DFT results

a 6-atom Mn cluster on Ir(111), unreacted with the surface / PBEsol (remark: the same calculation in r2SCAN+rVV10 missed its lab check; the heaped form may be barely stable, or a saddle) / energy of the heaped or upright form less the flat-lying form 1.34 eV
2-atom indium cluster supported on the bare (101̄0) surface of wurtzite ZnO, without surface reaction / HSE06+D3(BJ)//r²SCAN+rVV10 (remark: the same calculation in r2SCAN+rVV10 missed its lab check; the program warned about an electronic state; the heaped form may be barely stable, or a saddle) / energy of the heaped or upright form less the flat-lying form 1.36 eV
a 6-atom Nb cluster on bare GaN(10-10), unreacted with the surface / HSE06+D3(BJ)//r²SCAN+rVV10 (remark: the same calculation in r2SCAN+rVV10 missed its lab check; a larger cell may hold a lower, longer shape; rests on an intact structure that is metastable against reacting with the surface; the program warned about an electronic state; the flat form isn't level) / energy of the heaped or upright form less the flat-lying form 0.52 eV
3-atom cluster of magnesium on an α-cristobalite SiO₂(101) slab terminated with 4.9 single silanols nm⁻², without surface reaction / PBEsol (remark: the same calculation in r2SCAN+rVV10 missed its lab check; may include a change of the surface itself) / energy of the heaped or upright form less the flat-lying form 0.05 eV
Fe_2 on F-terminated TiN(111), F filling every site of the next N layer, without surface reaction / r²SCAN+rVV10 (remark: this method missed its lab check; rests on an intact structure that is metastable against reacting with the surface; an idealized termination) / energy of the heaped or upright form less the flat-lying form 0.02 eV
cluster of 6 aluminum atoms on hydroxylated monoclinic HfO₂(1̄11) with terminal and bridging OH densities of 2.3 and 2.3 per nm², without surface reaction / PBEsol (remark: the same calculation in r2SCAN+rVV10 missed its lab check; rests on an intact structure that is metastable against reacting with the surface; the flat form isn't level) / energy of the heaped or upright form less the flat-lying form -0.39 eV
6-atom Zn cluster on the bare, p(2×2)-reconstructed Ge(100) surface with buckled dimers, without surface reaction / r²SCAN+rVV10 (remark: this method missed its lab check; may include a change of the surface itself; an atom lies within the surface) / energy of the heaped or upright form less the flat-lying form 0.94 eV
a 3-atom Bi cluster on bare TiC(100), unreacted with the surface / r²SCAN+rVV10 (remark: this method missed its lab check) / energy of the heaped or upright form less the flat-lying form 1.33 eV
a 6-atom In cluster on bare β-Si3N4(0001), unreacted with the surface / PBEsol (remark: the same calculation in r2SCAN+rVV10 missed its lab check; the surface is metastable, as it has a lower form) / energy of the heaped or upright form less the flat-lying form 1.09 eV
a 3-atom Sb cluster on Ru(0001), with a full layer of H in fcc hollows, unreacted with the surface / PBEsol (remark: the same calculation in r2SCAN+rVV10 missed its lab check) / energy of the heaped or upright form less the flat-lying form 2.01 eV
Fe_6 on Si(111):CH₃, one CH₃ per outermost Si atom, without surface reaction / r²SCAN+rVV10 (remark: this method missed its lab check; may include a change of the surface itself; an atom lies within the surface; the lowest form lies wholly beneath the top layer; rests on an intact structure that is metastable against reacting with the surface; the flat form may be barely stable, or a saddle; its magnetic state differs between methods; the flat form isn't level) / energy of the heaped or upright form less the flat-lying form -0.45 eV
a 3-atom Pt cluster on monolayer 1T-PtSe2, unreacted with the surface / PBEsol (remark: the same calculation in r2SCAN+rVV10 missed its lab check; rests on an intact structure that is metastable against reacting with the surface) / energy of the heaped or upright form less the flat-lying form 0.38 eV
Nb_4 on single-layer MoSe₂, without surface reaction / HSE06+D3(BJ)//r²SCAN+rVV10 (remark: the same calculation in r2SCAN+rVV10 missed its lab check) / energy of the heaped or upright form less the flat-lying form -0.75 eV
Zn_2 cluster on a 1T-HfS₂ monolayer, without surface reaction / HSE06+D3(BJ)//r²SCAN+rVV10 (remark: the same calculation in r2SCAN+rVV10 missed its lab check; the program warned about an electronic state) / energy of the heaped or upright form less the flat-lying form 0.05 eV
a 4-atom Re cluster on bare GaAs(110), unreacted with the surface / rev-vdW-DF2 (remark: the same calculation in r2SCAN+rVV10 missed its lab check; may include a change of the surface itself; an atom lies within the surface; rests on an intact structure that is metastable against reacting with the surface; the flat form isn't level) / energy of the heaped or upright form less the flat-lying form -0.07 eV